Simulation summary

According to DFT (PBEsol), RuCuBi2O6 (R3) (at 2 GPa) (remark: not the ground state; without LO-TO splitting) has a highest optical phonon frequency at Γ of 591 cm-1.